Computed values

non-crystalline InGaZnO4 formed by cooling at 3 kelvin per picosecond, In atom (bonded to 6 O; 3.70 Å from the defect) at an O vacancy holding one H (charge +1; as H on metal; the missing O was bonded to 2 Ga and 1 Zn; nearest metals Ga at 1.8 Å, Ga at 2.0 Å, Zn at 2.7 Å, Zn at 2.9 Å and Zn at 3.2 Å); r2SCAN (remark: not checked against measurements; a learned potential made the glass; without the cell's charged background, about 0.2 eV higher per unit of positive charge; with the core hole its sign may differ); initial-state contribution to the In 1s binding energy shift from the average over In atoms in the defect-free film 0.17 eV; initial-state In 1s core-level binding energy shift relative to the same atom in the defect-free structure 0.19 eV